Computed values

Q: What does r2SCAN+rVV10 give for defect chalcopyrite mercury thiogallate(102) surface (remark: from the mean of two faces 0.3 eV apart)?
A: The VBM depth below vacuum (semi-local functional) is 6.71 eV and the semilocal EA is 4.64 eV.

Q: What does r2SCAN+rVV10 give for orthorhombic K$_2$Cu$_2$GeSe$_4$(001) surface (Ibam, orthorhombic)?
A: The VBM depth below vacuum (semi-local functional) is 1.98 eV and the semilocal EA is 1.03 eV.

Q: What does DFT (r2SCAN) give for orthorhombic lanthanum borate(010) surface (Pnma, orthorhombic) (against: GaN)?
A: The VBM depth below vacuum (semi-local functional) is 7.12 eV, the semilocal EA is 1.87 eV, the conduction band offset relative to GaN (semilocal DFT) is 1.74 eV, the E$_v$(GaN) − E$_v$ at the semilocal DFT level is 1.15 eV and the barrier height min(Φ$_e$, Φ$_h$) from GaN at the semi-local DFT level is 1.15 eV.

Task: estimate the r2SCAN+rVV10 result for monoclinic CuAlTeSe(010) surface (Cc, monoclinic) (atoms: as cut, against: CdTe).
Answer: VBM depth below vacuum (semi-local functional) 4.91 eV and semilocal EA 3.36 eV

Q: What does r2SCAN+rVV10 give for orthorhombic Ag$_2$SiSe$_2$S(100) surface (Cmc2$_1$, orthorhombic)?
A: The VBM depth below vacuum (semi-local functional) is 5.49 eV and the semilocal EA is 4.35 eV.

Q: What does r2SCAN+rVV10 give for orthorhombic CdInPS(100) surface (Pmn2$_1$, orthorhombic)?
A: The VBM depth below vacuum (semi-local functional) is 5.69 eV and the semilocal EA is 4.56 eV.

Q: What does r2SCAN+rVV10 give for cubic ordered Mg$_{0.75}$Zn$_{0.25}$Te(110) surface (P$\bar{4}$3m, cubic) (atoms: as cut) (remark: from the mean of two faces 0.4 eV apart)?
A: The VBM depth below vacuum (semi-local functional) is 5.23 eV and the semilocal EA is 2.82 eV.

Task: estimate the r2SCAN+rVV10 result for the (001) surface of BiSc3S6 (C2/c).
Answer: VBM depth below vacuum (semi-local functional) 5.66 eV and semilocal EA 3.75 eV

Task: estimate the r2SCAN+rVV10 result for a (102)-oriented surface of Cu2MgSiTe4 (I-42m, tetragonal).
Answer: VBM depth below vacuum (semi-local functional) 5.08 eV and semilocal EA 4.06 eV

Q: What does r2SCAN+rVV10 give for the (10-110) surface of CaSn4Te5 (R-3m) (against: InP)?
A: The VBM depth below vacuum (semi-local functional) is 3.89 eV and the semilocal EA is 3.45 eV.

Q: What does DFT (r2SCAN) give for trigonal Y$_2$ScN$_3$(10$\bar{1}$2) surface (P$\bar{3}$m1, trigonal)?
A: The VBM depth below vacuum (semi-local functional) is 3.45 eV and the semilocal EA is 2.99 eV.

Q: What does DFT (r2SCAN) give for orthorhombic Cu$_3$VO$_6$(100) surface (Cmc2$_1$, orthorhombic) (against: InP)?
A: The VBM depth below vacuum (semi-local functional) is 6.97 eV, the semilocal EA is 6.23 eV, the conduction band offset relative to InP (semilocal DFT) is -1.89 eV, the E$_v$(InP) − E$_v$ at the semilocal DFT level is 1.60 eV and the barrier height min(Φ$_e$, Φ$_h$) from InP at the semi-local DFT level is -1.89 eV.